Computed values

| Crystal | Case | Theory | N↑ − N↓ summed over all Al atoms [electrons] | N↑ − N↓ summed over all C atoms [electrons] | N↑ − N↓ summed over all N atoms [electrons] | N↑ − N↓ summed over all Ti atoms [electrons] |
|---|---|---|---|---|---|---|
| w-AlN | C_N-Ti_Al associate, charge state +1, total spin 1/2, approximate point group C3v | PBEsol on HSE06 geometries | 0.04 | 0.51 | 0.27 | 0.18 |